First-principles data

At the rev-vdW-DF2 level, CH(ads) on CO-precovered Rh(111) with a CO areal density of 6.0 × 10^14 cm⁻² (cell cross-section 1.01 nm^2) shows a d(C_ads–Rh_surf), shortest of 1.96 Å and an intramolecular C–H bond length of the adsorbed species of 1.10 Å.